crystal & space group & case & theory & remark & result \\
\hline
ZrSiN2O & Cc & on the lattice of GeSiN2O & PBEsol & - & min. optical phonon freq. at Γ (imag. as negative) 119.3 cm-1 \\
ordered Mo0.25W0.75 & Fm-3m, #225 & - & optB88-vdW & doubtful: the k-mesh, or the interpolation on it, may be too coarse & D(E) averaged from about 0.2 eV below to about 0.2 eV above EF 0.511 states/eV per atom; Fermi velocity averaged over the Fermi surface 5.017 10⁵ m/s \\
Ge2SiC & P3m1, #156 & at 16 GPa & GFN1-xTB (tight binding) & - & D(E) averaged from about 0.2 eV below to about 0.2 eV above EF 0.449 states/eV per atom \\
TiTaRuCu & F-43m, #216 & -2.4% equibiaxial strain in (001), other strain components zero & PBE & - & average nearest-neighbour interatomic distance 2.661 Å; shortest Cu–neighbor distance in the first coordination shell 2.661 Å; longest Cu bond length in the first coordination shell 2.661 Å \\
CsKSe & F-43m & - & PET-OMAD-S+D3(BJ) (machine-learned potential) & - & bulk elastic modulus 18 GPa \\
Tl2Te5 & I4/m, #87 & - & r2SCAN+D4 & - & volume per atom 35.5 Å³/atom \\
Mo2ReS3Se3 & - & sheet, -1.5% biaxial strain in its plane & PBEsol & - & calculated band-gap energy 0.00 eV \\
ordered Sn0.375Si0.125Ge0.5 & P3m1, #156 & ε_biax = -1.2% in the (11-20) plane & GFN1-xTB (tight binding) & - & strain energy per atom 2.428 meV per atom; direction-averaged in-plane stress σip (positive for tension) -1.196 GPa \\